Compound & System & Theory & Remark & Result \\
\hline
a-InGaZnO4 & O atom (bonded to 2 In and 1 Ga at 1.83 to 2.18 Å), defect-free, melt-quenched sample 8 & r2SCAN & such values missed their lab check; a learned potential made the glass & ¹⁷O quadrupole coupling constant (C_Q) 5.67 MHz; asymmetry parameter η of the electric field gradient tensor 0.31 \\
amorphous In-Ga mixed oxide with a molar In-to-Ga ratio of 3:1 & O atom (bonded to 3 In; 3.09 Å from the defect) at an O vacancy holding two H (charge 0; as two H on metals; the missing O was bonded to 1 In and 2 Ga; nearest metals Ga at 1.8 Å, In at 2.2 Å, Ga at 2.5 Å, Ga at 2.9 Å and Ga at 3.5 Å) & HSE06 on r2SCAN geometries & such values missed their lab check; a learned potential made the glass & ¹⁷O quadrupole coupling constant (C_Q) 6.61 MHz \\
amorphous 4:1:1 indium-gallium-zinc oxide & O atom (bonded to 3 In and 1 Zn; 2.84 Å from the defect) at an O vacancy (charge +2; the missing O was bonded to 4 In; nearest metals In at 2.3 Å, In at 2.3 Å, In at 2.5 Å, In at 2.6 Å and Ga at 3.7 Å) & r2SCAN & such values missed their lab check; a learned potential made the glass & ¹⁷O quadrupole coupling constant (C_Q) 1.94 MHz; asymmetry parameter η of the electric field gradient tensor 0.66 \\
amorphous 5:1:3 indium-gallium-zinc oxide & O atom (bonded to 3 In and 1 Zn; 2.60 Å from the defect) at an O vacancy holding one H (charge +1; as H on metal; the missing O was bonded to 3 In and 1 Zn; nearest metals Zn at 1.6 Å, In at 2.1 Å, In at 2.6 Å, Zn at 3.0 Å and In at 3.0 Å) & r2SCAN & such values missed their lab check; a learned potential made the glass & ¹⁷O quadrupole coupling constant (C_Q) 2.29 MHz; asymmetry parameter η of the electric field gradient tensor 0.76 \\
amorphous In-Ga mixed oxide with a molar In-to-Ga ratio of 1:2 & O atom (bonded to 2 In and 1 Ga; 3.19 Å from the defect) at an O vacancy (charge +2; the missing O was bonded to 4 In; nearest metals In at 2.0 Å, In at 2.2 Å, In at 2.5 Å, Ga at 3.2 Å and In at 3.5 Å) & r2SCAN & such values missed their lab check; a learned potential made the glass; includes a lasting rearrangement of the glass & ¹⁷O quadrupole coupling constant (C_Q) 4.66 MHz; asymmetry parameter η of the electric field gradient tensor 0.37 \\
amorphous 2:1:2 indium-gallium-zinc oxide & O atom (bonded to 2 In and 1 Ga at 1.99 to 2.11 Å), defect-free, melt-quenched sample 4 & r2SCAN with semicore states & such values missed their lab check; a learned potential made the glass & ¹⁷O quadrupole coupling constant (C_Q) 5.91 MHz \\
amorphous 2:1:1 indium-gallium-zinc oxide & O atom (bonded to 4 In; 3.02 Å from the defect) at an O vacancy holding one H (charge +1; as H on metal; the missing O was bonded to 1 In, 1 Ga and 1 Zn; nearest metals Zn at 1.7 Å, In at 2.1 Å, Ga at 2.5 Å, Ga at 3.0 Å and Zn at 3.6 Å) & LAK on r2SCAN geometries & such values missed their lab check; a learned potential made the glass; includes a lasting rearrangement of the glass & ¹⁷O quadrupole coupling constant (C_Q) -1.49 MHz \\
amorphous In-Ga mixed oxide with a molar In-to-Ga ratio of 1:5 & O atom (bonded to 1 In and 2 Ga at 1.83 to 2.23 Å), defect-free, melt-quenched sample 2 & HSE06 on r2SCAN geometries & such values missed their lab check; a learned potential made the glass & ¹⁷O quadrupole coupling constant (C_Q) 4.86 MHz \\
amorphous In-Ga-Zn oxide (In:Ga:Zn = 4:2:3) & O atom (bonded to 3 In and 1 Ga; 3.26 Å from the defect) at an O vacancy holding one H (charge +1; as H on metal; the missing O was bonded to 2 In and 2 Zn; nearest metals In at 2.0 Å, Zn at 2.2 Å, In at 2.3 Å, Zn at 2.6 Å and In at 3.4 Å) & LAK on r2SCAN geometries & such values missed their lab check; a learned potential made the glass & ¹⁷O quadrupole coupling constant (C_Q) 2.74 MHz \\
amorphous 1:3:2 indium-gallium-zinc oxide & O atom (bonded to 1 In and 2 Ga; to 2 Ga and 1 Zn without the defect; 2.91 Å from the defect) at an O vacancy holding one H (charge +1; as H on metal; the missing O was bonded to 2 Ga and 1 Zn; nearest metals Ga at 2.0 Å, Ga at 2.0 Å, Zn at 2.9 Å, Ga at 3.2 Å and Ga at 3.3 Å) & r2SCAN & such values missed their lab check; a learned potential made the glass & ¹⁷O quadrupole coupling constant (C_Q) 5.30 MHz; asymmetry parameter η of the electric field gradient tensor 0.68 \\
amorphous In-Ga-Zn oxide (In:Ga:Zn = 1:1:2) & O atom (neighbours Zn at 2.05 Å (which has 4 O), In at 2.18 Å (6 O), In at 2.21 Å (5 O), In at 2.29 Å (5 O); 2.87 Å from the defect) at an O vacancy holding one H (charge +1; as H on metal; the missing O was bonded to 1 In, 1 Ga and 2 Zn; nearest metals Zn at 1.9 Å, Ga at 1.9 Å, In at 2.2 Å, Zn at 2.4 Å and In at 3.4 Å) & HSE06 on r2SCAN geometries & such values missed their lab check; a learned potential made the glass & ¹⁷O quadrupole coupling constant (C_Q) -2.66 MHz; asymmetry parameter η of the electric field gradient tensor 0.84 \\
amorphous In-Ga mixed oxide with a molar In-to-Ga ratio of 1:1 & O atom (bonded to 3 In and 1 Ga; 3.10 Å from the defect) at interstitial H (charge -1; as a hydroxyl; nearest metals In at 2.4 Å, In at 2.5 Å, Ga at 2.8 Å, In at 2.9 Å and In at 3.0 Å) & HSE06 on r2SCAN geometries & such values missed their lab check; a learned potential made the glass; it may ionize in a larger cell; metals trap two of the electrons, and in HSE06 such forms are almost never as stable as charge +1; includes a lasting rearrangement of the glass & ¹⁷O quadrupole coupling constant (C_Q) 2.33 MHz \\
amorphous 2:2:1 indium-gallium-zinc oxide & O atom (bonded to 2 In and 2 Ga; 3.56 Å from the defect) at interstitial H (charge -1; as H on metal; nearest metals Zn at 1.6 Å, In at 2.3 Å, In at 2.6 Å, Ga at 3.4 Å and In at 3.6 Å) & r2SCAN & such values missed their lab check; a learned potential made the glass; usually not the lowest form at this charge; the sign means little, as η is near 1 & ¹⁷O quadrupole coupling constant (C_Q) -2.68 MHz; asymmetry parameter η of the electric field gradient tensor 0.98 \\
amorphous In-Zn oxide (In:Zn = 1:1) & O atom (bonded to 1 In and 3 Zn; 3.83 Å from the defect) at interstitial H (charge -1; as a hydroxyl; nearest metals Zn at 2.4 Å, Zn at 2.4 Å, Zn at 2.5 Å, In at 2.7 Å and In at 3.0 Å) & HSE06 on r2SCAN geometries & such values missed their lab check; a learned potential made the glass; it may ionize in a larger cell; metals trap two of the electrons, and in HSE06 such forms are almost never as stable as charge +1 & ¹⁷O quadrupole coupling constant (C_Q) -2.26 MHz \\
amorphous In-Ga oxide (In:Ga = 2:1) & O atom (bonded to 3 In and 1 Ga at 1.84 to 2.37 Å), defect-free, quenched sample 1 & r2SCAN & such values missed their lab check; a learned potential made the glass & ¹⁷O quadrupole coupling constant (C_Q) -3.46 MHz; asymmetry parameter η of the electric field gradient tensor 0.76 \\
amorphous 2:1:3 indium-gallium-zinc oxide & O atom (bonded to 3 In and 1 Zn; 3.76 Å from the defect) at interstitial H (charge -1; as a hydroxyl; nearest metals Zn at 2.5 Å, Zn at 2.5 Å, Zn at 2.6 Å, In at 2.7 Å and In at 2.7 Å) & LAK on r2SCAN geometries & such values missed their lab check; a learned potential made the glass; metals trap two of the electrons, and in HSE06 such forms are almost never as stable as charge +1; includes a lasting rearrangement of the glass; the sign means little, as η is near 1 & ¹⁷O quadrupole coupling constant (C_Q) -2.49 MHz \\